Computed values

CuAl2 (I4/mcm), randomly placed Re atoms on Cu sites, 2.9 defects per 100 lattice sites, i.e. 9% of the Cu sublattice, static lattice, directionally averaged by PBEsol + Kubo-Greenwood => residual resistivity ρ0 33.9 μΩ-cm, ρ_res/c (c = defect concentration) 12 μΩ cm per % of sites
NH2 on Si(111) whose top Si atoms each carry one OH, molecular adsorption, coverage 0.87 nm⁻² by rev-vdW-DF2//r2SCAN+rVV10 (remark: not checked against measurements; an idealized termination) => adsorption energy (negative if bound) -2.00 eV
α-AlF3(01-12) at its fivefold site, reaction Al(PEt3)* + 3 F* → Al vacancy + AlF3(PEt3)(g) at a top Al atom (originally bonded to 5 F), 1.92 nm² cell by HSE06-D3(BJ)//r2SCAN+rVV10 (remark: not checked against measurements) => energy to desorb the etch product 5.47 eV
transition state of the gas-phase protolysis WH2Cp2 + (CH3)3CNH2 → WH((CH3)3CNH)Cp2 + H2, S = 0 pathway by ωB97X-D3(BJ) => H···H distance (forming bond) 1.55 angstrom, Mayer bond order of the nascent H–H bond 0.27
bare AlN(10-10), ordered monolayer of the sulfonic acid C12H26O3S (R-SO3H → RSO3* + H*, R = dodecyl, H* on a surface anion) by r2SCAN+rVV10 on rev-vdW-DF2 geometries (remark: this kind of calculation missed its lab check) => grafting density giving the lowest per-molecule energy (of 2.59, 3.24 and 4.32) 3.24 molecules/nm²
pristine InAs(110), etch step Cl2(g) → Cl (on 1 As) + Cl (on 1 In) (Cl2 breaking its Cl-Cl bond), 1.57 nm² supercell by RPBE//r2SCAN+rVV10 (remark: not checked against measurements) => product energy relative to the separated reactants -2.15 eV
RuSi (Pm-3m), vacancy-assisted manganese migration, substitutional on the Si site, paired with a Si vacancy, chemical potentials limited by the elemental phases or spontaneous vacancy formation, competing compounds neglected by optB86b-vdW on r2SCAN geometries (remark: the same calculation in r2SCAN missed its lab check; may not be converged with the cell's size; diffusion in real samples may be far faster) => Ru-rich activation energy for diffusion via equilibrium vacancies 3.06 eV, Si-rich activation energy for diffusion via equilibrium vacancies 3.66 eV
H3PO4-assisted hydrolysis of the Si–O bond in Si(CH3)(OH)2-OH (a low-k organosilicate cluster model) in aqueous solution, 3 additional explicit water molecules, 1 M etchant, associative mechanism by ωB97M-V/C-PCM//B3LYP-D4 (remark: this method missed its lab check) => Gibbs energy change ΔG for forming the prereaction complex from the separated reactants at 25 °C 16.7 kJ mol⁻¹, ΔGIM relative to the sum of the isolated reactants (adduct intermediate, T = 25 °C) 83.0 kJ mol⁻¹, free energy of the second transition state (Si–O bond breaking and 2 hydrogen transfers) with respect to the isolated reactants at 25 °C 89.7 kJ mol⁻¹, G_rel of the product complex (25 °C, reference: infinitely separated reactants) 23.9 kJ mol⁻¹
one CO2 molecule on free-standing trigonal-prismatic (1H) monolayer MoS2 with a single-ring pore of three Mo and three S columns, chemisorbed by HSE06-D3(BJ) on r2SCAN+rVV10 geometries (remark: one such state, which may not be the lowest) => calculated zone-center energy gap in a periodic sheet of 72 atoms 0.88 eV
Gd-substituted rutile TiO2 with interstitial hydrogen (16-f.u. supercell, 1 Gd_Ti, 1 H_i), lowest-energy configuration found, relaxed to zero stress, space group P1, parent rutile axes with a ≤ b by LDA (remark: the same calculation in PBEsol on the r2SCAN+rVV10 structure missed its lab check; the rutile cell can't hold a distortion that may lower it) => a-axis high-frequency permittivity ε∞ 6.96, high-frequency relative permittivity ε∞ in the b direction 6.96, c-axis electronic dielectric constant 8.11
substitutional Sc at the Ni site 4.3 Å below the Al-terminated NiAl(100) surface by r2SCAN+rVV10 on rescaled rev-vdW-DF2 geometries (remark: the same calculation in rev-vdW-DF2 missed its lab check on pure metals; the clean slab may be magnetic) => Sc_Ni defect formation energy (μ_Sc from solid Sc, μ_Ni from ferromagnetic bulk Ni) 2.42 eV
β-Ga2O3 (C2/m), Fe on Ga's site, octahedral Ga site, charge +1, 2 unpaired electrons, no free-carrier scattering, averaged over directions by PBEsol (partly with r2SCAN force constants) + T-matrix and Boltzmann transport (remark: the same calculation in r2SCAN missed its lab check on dopants that give free carriers; the defect's scattering is probably a little low; leaves out scattering by the defect's spin or reorientation; the change in the bonds probably reaches beyond the atoms calculated; sensitive to a small gap between the defect's levels) => defect concentration for a 10% reduction in lattice thermal conductivity at 300 K 2.1e+20 cm^-3
elementary step Al(CH3)2Cl* → Al(CH3)2* + Cl* on the Cl-precovered (10.0 per nm²) Al-terminated Al3Ti(110) surface, 1.4 nm² surface supercell by harmonic transition-state theory on rev-vdW-DF2 (remark: this method missed its lab check on clean surfaces' barriers; the surface itself rearranges; the layer rearranges into a lower form than its reference; an adsorbed state may be short-lived; counts from the reactant's rearranged layer; may include a further rebuilding of the surface; may be too fast, as any rise to the separated fragments isn't counted; the reactant is unbound in this method, so this means little) => log10 of the forward rate coefficient in s⁻¹ at 200 °C 11.9, log10 of the forward rate coefficient in s⁻¹ at 300 °C 12.0, log10 of the forward rate coefficient in s⁻¹ at 400 °C 12.1
Co-doped wurtzite ZnO with Co on 8.33% of cation sites, σ = 0, Zn44Co4O48 SQS (one configuration), homogeneous P reversal, wurtzite → h-BN-like → inverted wurtzite by r2SCAN+rVV10 => V‡ per cation site 22.40 Å³, axial ratio c/a of the saddle-point configuration 1.305
Ni(111) (FM state) with Pd on one Ni site 2.0 Å deep by rev-vdW-DF2 (remark: this method missed its lab check on pure metals) => Pd_Ni defect formation energy (μ_Pd from solid Pd, μ_Ni from ferromagnetic bulk Ni) 0.32 eV, seg. energy (ref. like site at depth 4.0 Å, negative favors this site) 0.06 eV
otherwise clean A-face GaAs(111) in the 2×2 reconstruction, reaction Cl* + H* → HCl(g) (recombinative desorption) at two bonded surface atoms (Ga-Cl and As-H), surface cell area 1.66 nm² by r2SCAN+rVV10 (remark: this method missed its lab check on barriers) => E_act 1.12 eV, Eb,rev referenced to the adsorbed products 0.27 eV